With LDA, we obtain for BiGa2FeO6 (R3, No. 146) (remark: not the ground state) a net moment of 0.50 μB per atom.